Computed values

| crystal | space group | method | calculated direct gap E_g^dir [eV] |
|---|---|---|---|
| orthorhombic Au₄I₃Cl | Pmm2 | HSE06 | 2.65 |